Computed values

## Si(110) with adsorbed H covering the rest of the surface, band of the Si-N stretch of NH2 bonded to Si (mixed with the motion of the slab's own bonds; one mode per cell) at the reacting site after the step NH3(g) → NH2* + H* (at two bonded surface atoms (bare Si and bare Si)), lateral cell size 1.3 nm²
DFT (PBEsol) results
remark: not checked against measurements; the product may have lower forms; rough, from few k-points
infrared intensity (per cell, summed over both in-plane directions): 52 km/mol